DFT results

Formula & System & Theory & Remark & Defect formation energy from the H-passivated site, charge state +1 [eV] & Defect formation energy from the H-passivated site, charge state 0 [eV] & Defect formation energy from the H-passivated site, charge state -1 [eV] \\
\hline
Ga DB backed by three N atoms near the GaN(1$\bar{1}$00)/Si$_3$N$_4$ interface & 0.6 Å deep on the GaN side of interface 1, E$_F$ = E$_{VBM}$(GaN), μ from H$_2$ molecules & r2SCAN & one site in one model; not checked against measurements & -1.74 & 0.70 & 3.71 \\